HSE run on tetragonal Au2PtSc [#123] finished: volume = 17.2 Å³/atom